Simulation summary

AMSET without the carriers' screening of phonons (r²SCAN's bands fitted to HSE06's, with spin-orbit coupling) run on Ba3ThTe7 in Imm2 finished: AMSET-calculated electron mobility μe at room temperature = 67 cm²/(V s), AMSET power factor at room temperature and optimal electron doping = 9.4 μW/(cm K²), n-type Seebeck coefficient S (10¹⁹ cm⁻³, 300 K, AMSET) = -284 uV/K, maximum n-type thermoelectric figure of merit at room temperature for an assumed κL = 0.25, AMSET electron mobility along the second-best axis at room temperature = 17 cm²/(V s), intrinsic electron–polar-phonon scattering rate at room temperature = 90.1 per ps